Simulation summary

CoFeInTi (space group F-43m) by PBEsol -> lowest optical phonon frequency at Γ (imaginary shown as negative) 229.3 cm^-1
HfS3Se3TiZr (space group Cm) by LDA (remark: doubtful: it includes the strain energy of another functional's geometry) -> heat of formation -1.43 eV atom⁻¹
inverse Heusler FeGaTi2 by AM05 -> DOS within ~0.2 eV of E_F 1.627 states/eV per atom, mean Fermi speed 1.545 10⁵ m/s
Co5Ge2Ni2Si2 (space group P3m1) by PET-OMat-S (machine-learned potential) -> average volume per atom 11.8 Å3/atom
BiO6Pb2Sc (space group Fm-3m) by WC (remark: doubtful) -> reciprocal of the direction-averaged inverse hole effective mass 1.548 m₀
SnPd (space group Pnma) by r²SCAN -> theoretical energy gap 0.00 eV [experiment: band gap 0 eV (B31, a metal, no gap)]
O (space group Cmcm), P-1 symmetry prior to optimization by HSE06+D3(BJ) (remark: doubtful: it relaxed to a cell whose proportions differ from the given one's by over 8%) -> theoretical energy gap 2.33 eV
LuNi5 (space group P6/mmm) by LDA -> theoretical energy gap 0.00 eV
Co2GeSiTi2 (space group Pm), ordered, space group Pm, 58% unlike pairs by r²SCAN -> DOS within ~0.4 eV of E_F 0.707 states/eV per atom, ΔE relative to the Pmc21 ordered structure (25% unlike pairs) -0.374 meV/atom
C2Hf3ScTe2 (space group P3m1) by mBEEF -> DOS within ~0.2 eV of E_F 0.291 states/eV per atom
Cr4Nb5W (space group P4/mmm) by PET-OMat-S (machine-learned potential) -> heat of formation 0.06 eV atom⁻¹
Cd2SSe (space group Pmmn) by PBEsol (remark: doubtful: it relaxed to a cell whose proportions differ from the given one's by over 8%) -> theoretical energy gap 0.00 eV